First-principles data

compound & symmetry & system & theory & remark & result & experimental value \\
\hline
BaCaTi2O6 & Amm2 & -1% biaxial strain in the (001) plane & GGA-PBE & - & hole conductivity effective mass (directional harmonic mean) 1.313 m_e; strain energy 2.875 meV atom⁻¹; average in-plane stress (tensile positive) -3.379 GPa & - \\
Zn2Cd4SeTe5 & Pmm2 & - & GGA-PBEsol & - & hole conductivity effective mass (directional harmonic mean) 0.145 m_e & - \\
WMoS2Se2 & P3m1 & at 1 GPa & GFN1-xTB (tight binding) & - & hole conductivity effective mass (directional harmonic mean) 0.625 m_e & - \\
ordered Hf$_{0.5}$Zr$_{0.5}$O$_2$ & Cmmm & - & r²SCAN & - & hole conductivity effective mass (directional harmonic mean) 1.936 m_e & - \\
Rb3Na2Br5 & I4/mmm & +1.5% biaxial strain in the (001) plane & r2SCAN+D3(BJ) & - & hole conductivity effective mass (directional harmonic mean) 1.717 m_e; strain energy 2.040 meV atom⁻¹; average in-plane stress (tensile positive) 0.590 GPa & - \\
zinc tin trioxide & R3c & -2.4% biaxial strain in the (0001) plane & PW91 & - & hole conductivity effective mass (directional harmonic mean) 1.781 m_e & - \\
InAl$_2$P$_3$ & Cmc2$_1$ & -1.5% biaxial strain in the (001) plane & GGA-PBE & - & hole conductivity effective mass (directional harmonic mean) 0.366 m_e; strain energy 5.372 meV atom⁻¹; average in-plane stress (tensile positive) -2.594 GPa & - \\
CsPbFBr$_2$ & P4/mmm & - & GLLB-SC & - & hole conductivity effective mass (directional harmonic mean) 0.217 m_e & - \\
SnWO5 & Cc & -2% uniaxial strain along [010] & GGA-PBEsol & doubtful & hole conductivity effective mass (directional harmonic mean) 5.405 m_e & - \\
CuTa3O8 & Pmmn & - & GGA-PBEsol & doubtful & hole conductivity effective mass (directional harmonic mean) 5.419 m_e & - \\
Ge$_2$HfTiO$_6$ & Fm$\bar{3}$m & - & RPBE & doubtful & hole conductivity effective mass (directional harmonic mean) 1.604 m_e & - \\
As3SbSeTe5 & Cm & - & GGA-PBEsol & doubtful: the gap is so narrow that the bands may be inverted & hole conductivity effective mass (directional harmonic mean) 0.084 m_e & - \\
ZrP$_2$S$_6$ & Fdd2 & - & GGA-PBE & - & hole conductivity effective mass (directional harmonic mean) 1.503 m_e & - \\
silver aluminum oxide & R3m & at 1.5 GPa & r²SCAN & - & hole conductivity effective mass (directional harmonic mean) 1.387 m_e & - \\
ordered GaTe$_{0.25}$Se$_{0.75}$ & P3m1 & - & PBE+D3(BJ) & - & hole conductivity effective mass (directional harmonic mean) 0.145 m_e; isotropic shear modulus μ (Hill approximation) 19.67 GPa; polycrystalline Young's modulus (Hill) 48.56 GPa; elastic constant C$_{11}$ 87.15 GPa; elastic constant C$_{12}$ 22.92 GPa & - \\
GaAl5As6 & Pmm2 & +2% uniaxial strain along [010] & GGA-PBEsol & - & hole conductivity effective mass (directional harmonic mean) 0.201 m_e; strain energy 2.886 meV atom⁻¹; uniaxial stress (tension positive) 2.028 GPa & - \\
Sn$_2$NBr & - & ultrathin sheet, +0.8% uniaxial strain in its plane, at right angles to a shortest lattice vector & GGA-PBE & doubtful & hole conductivity effective mass (directional harmonic mean) 0.310 m_e & - \\
ordered MoSe$_{1.5}$Te$_{0.5}$ & P3m1 & -0.8% biaxial strain in the (0001) plane & rev-vdW-DF2 & - & hole conductivity effective mass (directional harmonic mean) 1.429 m_e; strain energy 1.766 meV atom⁻¹; average in-plane stress (tensile positive) -1.573 GPa & - \\
ordered Cs$_{0.5}$Rb$_{0.5}$Cl & P4/mmm & - & RPBE & doubtful & hole conductivity effective mass (directional harmonic mean) 1.769 m_e & - \\
yttrium orthoniobate & P$\bar{4}$m2 & - & mBJ & doubtful & hole conductivity effective mass (directional harmonic mean) 1.553 m_e & - \\
PbAl$_2$TiO$_6$ & R32 & - & TPSS & - & hole conductivity effective mass (directional harmonic mean) 1.579 m_e & - \\
MgSn5O6 & P4mm & +2.4% biaxial strain in the (001) plane, other dimensions held & revPBE+D3 & - & hole conductivity effective mass (directional harmonic mean) 1.622 m_e & - \\
CdCs$_{2}$I$_{6}$Pb & Fm-3m, cubic & - & GGA-PBEsol & - & hole conductivity effective mass (directional harmonic mean) 0.473 m_e; isotropic shear modulus μ (Hill approximation) 7.80 GPa; polycrystalline Young's modulus (Hill) 20.72 GPa; elastic constant C$_{11}$ 38.46 GPa; elastic constant C$_{12}$ 10.81 GPa & - \\
Sn3Ge5Se7Te & Pm & - & MS2 & - & hole conductivity effective mass (directional harmonic mean) 0.341 m_e & - \\
bulk Janus 3R-MoSSe & - & +2% biaxial strain in the (0001) plane, other dimensions held & GFN1-xTB (tight binding) & doubtful: it relaxed to a cell whose proportions differ from the given one's by over 8% & hole conductivity effective mass (directional harmonic mean) 1.195 m_e; strain energy 7.924 meV atom⁻¹; average in-plane stress (tensile positive) 3.256 GPa & - \\
ordered K$_{0.5}$Li$_{0.5}$HS & P$\bar{4}$m2 & external pressure of 4 GPa & BLYP & doubtful & hole conductivity effective mass (directional harmonic mean) 2.642 m_e & - \\
WMo$_3$S$_6$Se$_2$ & Cm & at 2 GPa & GFN1-xTB (tight binding) & doubtful: it relaxed to a cell whose proportions differ from the given one's by over 8% & hole conductivity effective mass (directional harmonic mean) 0.792 m_e & - \\
Mg3Zn2S5 & I4/mmm & - & DFT-LDA & doubtful & hole conductivity effective mass (directional harmonic mean) 0.497 m_e & - \\
lead titanium oxide & Pm$\bar{3}$m & on the lattice of PbSnO3 & revTPSS & doubtful & hole conductivity effective mass (directional harmonic mean) 0.488 m_e & - \\
GaP & R-3m & -1.6% biaxial strain in the (10-10) plane & mBJ & - & hole conductivity effective mass (directional harmonic mean) 0.316 m_e & unstrained GaP (zincblende, F-43m): hole mass = 0.5 m_e (300 K) \\
TiSn$_3$S$_8$ & R$\bar{3}$m & - & WC & - & hole conductivity effective mass (directional harmonic mean) 0.922 m_e & - \\
CsScMo2O8 & P-3m1 & +0.5% uniaxial strain along [1-100] & r²SCAN & doubtful & hole conductivity effective mass (directional harmonic mean) 3.518 m_e & - \\